r²SCAN+rVV10 run on monoclinic BiKO2 in No. 15, Sn substitutional on Bi (SnBi), on 1 of 8 sublattice sites finished: net spin moment of the cell = 1 μB, largest spin moment on one atom = 0.128 μB
r2SCAN meta-GGA run on trigonal IrK2F6 in No. 164, Cs substitutional on K (CsK), on 1 of 6 sublattice sites finished: net spin moment of the cell = 3 μB, largest spin moment on one atom = 0.600 μB
DFT-LDA run on tetragonal AcOBr in No. 129, neutral missing Br atom (VBr), calculated in a cell of 24 atoms finished: net spin moment of the cell = 0.990 μB, largest spin moment on one atom = 0.033 μB
r2SCAN meta-GGA run on trigonal Ca2SrTe3 in No. 164, P substitutional on Te (PTe) (next to 6 Ca), x_P = 16.7% finished: net spin moment of the cell = 1 μB
r²SCAN+D4 run on Al2Si2O7 in P21/c, neutral Al vacancy, 44-atom cell finished: net spin moment of the cell = 3 μB, largest spin moment on one atom = 0.663 μB
ωB97X run on rhombohedral La2TeH4 in No. 166, P substitutional on Te (PTe), x_P = 25% finished: net spin moment of the cell = 1 μB, largest spin moment on one atom = 0.359 μB
AM05 run on monoclinic GaLiSi2O6 in No. 15, Sb substitutional on Si (SbSi), on 1 of 8 sublattice sites finished: net spin moment of the cell = 1 μB, largest spin moment on one atom = 0.224 μB
HISS run on rhombohedral ScNa2KI6 in No. 146, neutral missing I atom (VI) (site 1 of 2), calculated in a cell of 30 atoms finished: net spin moment of the cell = 1 μB
r2SCAN meta-GGA run on triclinic CuSiF6 in No. 2, neutral missing F atom (VF) (site 1 of 3), calculated in a cell of 32 atoms (remark: doubtful: the moment doesn't fit the electron count, so bands are partly filled on this k-mesh) finished: net spin moment of the cell = 1.764 μB, largest spin moment on one atom = 0.721 μB
r2SCAN meta-GGA run on orthorhombic NbHf2TiO8 in No. 65, neutral missing O atom (VO) (next to 2 Hf and 1 Nb), calculated in a cell of 24 atoms finished: net spin moment of the cell = 2 μB
rVV10 run on monoclinic Ga2In2SSe3 in No. 6, neutral missing Ga atom (VGa) (next to 1 Ga, 2 S and 1 Se), calculated in a cell of 32 atoms (remark: doubtful) finished: net spin moment of the cell = 0.161 μB, largest spin moment on one atom = 0.027 μB
HSEsol run on rhombohedral Cr2Ti2C3N in No. 166, neutral missing Ti atom (VTi), calculated in a cell of 32 atoms finished: net spin moment of the cell = 14.22 μB, largest spin moment on one atom = 2.150 μB
r2SCAN meta-GGA run on 2H delafossite AlAgO2, Ni substitutional on Ag (NiAg), on 1 of 8 sublattice sites finished: net spin moment of the cell = 1.006 μB, largest spin moment on one atom = 0.814 μB
r²SCAN+rVV10 run on monoclinic PtK2As2 in No. 15, neutral interstitial As (As_{i}), calculated in a cell of 30 atoms (remark: doubtful: the cell isn't fully relaxed) finished: net spin moment of the cell = 1 μB, largest spin moment on one atom = 0.147 μB
MS-PBEl run on orthorhombic Rb2AsP2 in No. 69, neutral missing Rb atom (VRb) (8-fold site), calculated in a cell of 50 atoms (remark: doubtful: the moment doesn't fit the electron count, so bands are partly filled on this k-mesh) finished: net spin moment of the cell = 0.696 μB, largest spin moment on one atom = 0.022 μB
vdW-DF2 run on rhombohedral Al8PAs3Sb4 in No. 160, Sn substitutional on Sb (SnSb) (site 1 of 4), x_Sn = 8.33% (remark: doubtful) finished: net spin moment of the cell = 0.171 μB, largest spin moment on one atom = 0.037 μB